{"formula": "Na1 Se2 Ta1", "sg": "P63/mmc", "xc": "r²SCAN+rVV10", "net moment [μB/atom]": 0.00}
{"formula": "B5 Be1 Zr3", "sg": "P-62m", "xc": "r²SCAN", "net moment [μB/atom]": 0.00}
{"formula": "Ra2Sn", "sg": "Fm-3m", "xc": "r²SCAN", "net moment [μB/atom]": 0.00}
{"formula": "Ag2HgGeTe3S", "sg": "Cm", "xc": "r²SCAN+rVV10", "net moment [μB/atom]": 0.00}
{"formula": "Ba1 H6 O6 Sn2", "sg": "R-3", "xc": "r²SCAN", "net moment [μB/atom]": 0.00}
{"formula": "Sc3HfN3", "sg": "I-43m", "xc": "r²SCAN", "net moment [μB/atom]": 0.00}
{"formula": "Dy4 Pb1 Sb3", "sg": "Pm-3m", "xc": "r²SCAN", "remark": "4f moments left out", "net moment [μB/atom]": 0.00}
{"formula": "Ba1 Ca1 Mg1 N4 W1", "sg": "P-1", "xc": "r²SCAN", "net moment [μB/atom]": 0.00}